DFT results

| Compound | Space group | Theory | (ρλ)_max (worst transport axis) [×10⁻¹⁶ Ω m²] |
|---|---|---|---|
| La2Ni3RuSi4 | P-4m2 | r2SCAN | 91.5 |